Simulation summary

## a 3-atom Ru cluster on bare GaAs(110), lowest form found, including any reaction with the surface
PBEsol results
remark: the same calculation in r2SCAN+rVV10 missed its lab check; an atom lies within the surface; it reacts with the surface, and a lower structure may well be missing
average adatom–adatom binding energy per atom of the cluster, isolated-adatom reference (positive = attractive): 0.87 eV

## a 5-atom Nb cluster on monolayer MoSe2, lowest form found, unreacted with the surface
PBEsol results
remark: the same calculation in r2SCAN+rVV10 missed its lab check; the program warned about an electronic state
average adatom–adatom binding energy per atom of the cluster, isolated-adatom reference (positive = attractive): 2.51 eV
energy required to detach a single atom from the cluster onto the bare surface as an isolated adatom: 3.69 eV
formation energy per atom with respect to bulk metal: 2.50 eV
cluster binding energy per atom with respect to atoms in vacuum (> 0 if bound): 5.20 eV